Simulation summary

r²SCAN+rVV10 gives CuIn2PS2 (I-4m2) a volume of 22.4 Å³ per atom.

r²SCAN+rVV10, for the best-conducting or the mean polarisation predicts that Ag3TeSe4 (Cmmm) (remark: above a zero of ε1 at 0.91 eV that is too damped to count) has an energy of the lowest plasmon for the best-conducting or the mean polarisation of 16.25 eV.

Boltzmann equation in r²SCAN+U predicts that sarcopside-type Ni3(PO4)2 has a share of the lattice thermal conductivity that is tunnelling between modes at 300 K by the Boltzmann equation in r2SCAN+U of 3.91 % and a mean width of the phonons, as a share of their frequency, at 300 K by the Boltzmann equation in r2SCAN+U of 1.46 %.

PBEsol predicts that ordered Hf0.25Zr0.75 (P6_3/mmc) has a magnetic moment of 0.00 μB per atom.

r²SCAN+rVV10 predicts that BiSc4Te3 (Cmmm) has a volume of 25.6 Å³ per atom.

HSEsol gives AgCuInGaTe4 (I-4) a computed least direct gap of 1.11 eV, a computed band gap with spin-orbit coupling of 0.87 eV, a density of 6.09 g/cm³ and an energy above competing phases of 5 meV/atom.

r²SCAN+rVV10, harmonic predicts that Ba2La2Se5 (Cmce) has a lowest phonon among the waves that double the cell (negative if imaginary) by r2SCAN of 26 cm⁻¹, a highest phonon at Γ without the LO shift by r2SCAN of 188 cm⁻¹, a lowest optical phonon at Γ (negative if imaginary) by r2SCAN of 46 cm⁻¹, a mean phonon frequency by r2SCAN of 111 cm⁻¹, a zero-point energy by r2SCAN of 20.7 meV per atom and a ratio of the lowest phonon gap's upper edge to its lower by r2SCAN with dispersion forces (1 if there is no gap) of 1.

DD-r²SCANH with spin-orbit coupling predicts that AgMg2InTe4 (I-42m) has an excess of the least direct gap over the band gap by DD-r2SCANH of 0.00 eV.

r²SCAN predicts that the (310) surface of Ta4NiAl (P4/mcc) (no spin) has a work function of 4.23 eV.

r²SCAN gives ZnGe(SO4)3 (R3c) a shear modulus of 40 GPa and a Young's modulus of 102 GPa.

r²SCAN predicts that TmRu (Pm-3m) has a shear modulus of 54 GPa and a Young's modulus of 143 GPa.

isotropic Eliashberg theory in r²SCAN predicts that TiCuSi (Pnma) has a superconducting temperature by isotropic Eliashberg theory of 0.0 K.

r²SCAN gives Sc3Sb2Se (P-3m1) a magnetic moment of 0.00 μB per atom.

r²SCAN+rVV10 gives HgCd2SeS2 (Cmc2_1) a bulk modulus of 59 GPa.

r²SCAN gives Ca2Au6Si3(01-12) (R-3c) a surface energy of 0.73 J/m².

AMSET, without screening, in r²SCAN with spin-orbit coupling predicts that Ga2SiTe (I-42d) (temperature: 300, carriers: electrons, doping: 19) has a mobility of electrons at 300 K by AMSET of 272 cm²/(V s), a Seebeck coefficient with 10¹⁹ electrons per cm³ at 300 K by AMSET of -344 μV/K and a peak power factor with electrons at 300 K by AMSET of 60.9 μW/(cm K²).